DFT results

[r²SCAN] Al1 In1 O4 Zn1 (space group R3m): lowest zone-center optical phonon frequency (negative if imaginary) = 96.42 cm^-1
[PBEsol] InGaAlSb3 (space group P3m1): lowest zone-center optical phonon frequency (negative if imaginary) = 33.39 cm^-1
[PBEsol] ordered AlP₀.₅Sb₀.₅ (space group R3m), +0.8% biaxial strain in the (0001) plane: lowest zone-center optical phonon frequency (negative if imaginary) = 70.02 cm^-1
[PBEsol] C (space group Fd-3m), -1.5% biaxial strain in the (001) plane: lowest zone-center optical phonon frequency (negative if imaginary) = 1333 cm^-1, ε∞ (isotropic average) = 5.833, orientationally averaged refractive index in the long-wavelength limit = 2.415 [experiment: unstrained C (diamond, Fd-3m): electronic permittivity 5.66 (square of optical refractive index), refractive index 2.419 (visible)]
[PET-MAD-S 1.6 (machine-learned potential)] In4GaAlAs6 (space group P3m1): lowest zone-center optical phonon frequency (negative if imaginary) = 30.82 cm^-1
[PET-OMat-S (machine-learned potential)] C3 Cr1 Hf1 W1 (space group P3m1): lowest zone-center optical phonon frequency (negative if imaginary) = 92.51 cm^-1
[MACE-MPA-0 (machine-learned potential)] C1 Ge5 Sn2 (space group P3m1): lowest zone-center optical phonon frequency (negative if imaginary) = 44.26 cm^-1
[PET-OMat-S (machine-learned potential)] Ga1 Si3 Zr2 (space group C2/m): lowest zone-center optical phonon frequency (negative if imaginary) = 113.1 cm^-1
[PBE] ordered AlAs₀.₅Sb₀.₅ (space group R3m): lowest zone-center optical phonon frequency (negative if imaginary) = 60.18 cm^-1
[PET-OMat-S (machine-learned potential)] Al3 As5 Ga3 Sb1 (space group P3m1), -2% biaxial strain in the (0001) plane: lowest zone-center optical phonon frequency (negative if imaginary) = 35.67 cm^-1
[MACE-MPA-0 (machine-learned potential)] Hf1 O6 Pb2 Ti1 (space group R3m): lowest zone-center optical phonon frequency (negative if imaginary) = -31.04 cm^-1
[CHGNet 0.3.0 (machine-learned potential)] Ag1 Hf2 (space group I4/mmm), +3% biaxial strain in the (001) plane, other dimensions held (remark: doubtful: it relaxed to a cell whose proportions differ from the given one's by over 8%): lowest zone-center optical phonon frequency (negative if imaginary) = 57.05 cm^-1